Simulation summary

- TiVP2 in #164: DFT (r2SCAN) D(EF) 0.55 per eV per atom
- Ba3YB9O18 in P63/m: DFT (r2SCAN) average QTAIM atomic volume of Ba 24.8 Å^3, average QTAIM atomic volume of Y 12.4 Å^3, average QTAIM atomic volume of B 1.5 Å^3, average QTAIM atomic volume of O 15.5 Å^3
- Sc12Co5Sn in #71: DFT (r2SCAN) Sn-site Vzz 4.41 ×10²¹ V/m², asymmetry parameter η of the Sn EFG tensor 0.93
- C12H20N4O12P4 in P-1: r2SCAN + SOC spin splitting ΔEVB 0.00 meV, valence-band linear Rashba/Dresselhaus spin-splitting coefficient 0.00 eV Å, conduction-band spin splitting 0.00 meV, CB spin-splitting coefficient α 0.00 eV Å
- Zr2VPd9 in #123: DFT (r2SCAN) volume per atom 15.6 Å^3/atom
- La5Sn4 in #62: DFT (r2SCAN) D(EF) 0.32 per eV per atom
- lead selenohypodiphosphate in #14: r2SCAN+rVV10 shifted to the HSE06 gap 589 nm refractive index along an indicatrix axis inclined at 8° to a 3.39, n (E ∥ b, λ = 589 nm) 3.42, n (λ = 589 nm, E nearly ⊥ ab) 3.49
- BaZr4Te8 in #166: r2SCAN+rVV10 computed Eg 0.00 eV